Computed values

Crystal, Theory, Remark, Barrier height from the adsorbed reactant to the transition state [eV]
the reaction Mo(CH2CHCHCH2)2(CH2CHCCH2)* → Mo(CH2CHCHCH2)2* + CH2CHCCH2* on Mo(110), rev-vdW-DF2, "this method missed its lab check; only an estimate, as no saddle converged; further bonds break past the saddle", 0.38
"F-transfer step from adsorbed PF2O to the Ru(0001) surface, PF2O* → PFO* + F*", r2SCAN+rVV10//rev-vdW-DF2, the same calculation in rev-vdW-DF2 missed its lab check, 0.97